- NbIrGe [Pnma]: r²SCAN + spin-orbit coupling (remark: The undoped crystal's own electrons and holes change the coefficient by 10 μV/K or more up to 10²¹ per cm³ at 300 K, up to 10²¹ at 600 K and up to 10²¹ at 900 K, and the second set's often at heavier doping and lower temperature too. Those values, of which some even have their sign reversed, hang on the overlap, and on giving electrons and holes the same relaxation time) undoped Seebeck coefficient (a, 300 K) -6 μV/K, undoped Seebeck coefficient (a, 600 K) -6 μV/K, undoped Seebeck coefficient (a, 900 K) -2 μV/K, undoped Seebeck coefficient (b, 300 K) -4 μV/K, undoped Seebeck coefficient (b, 600 K) -9 μV/K, undoped Seebeck coefficient (b, 900 K) -12 μV/K